We ran harmonic transition-state theory on r²SCAN+rVV10//rev-vdW-DF2 on the CuI* → Cu* + I* step on aluminum-terminated θ-CuAl2(001) carrying an extra 15.7 adsorbed Al per nm² (in-plane cell area 1.46 nm²) (remark: the same calculation in rev-vdW-DF2 missed its lab check on clean surfaces' barriers; the surface itself rearranges; an adsorbed state may be short-lived) and found that its log10 of the reverse rate constant in s⁻¹ at 300 °C, per site at unit coverages is 10.9.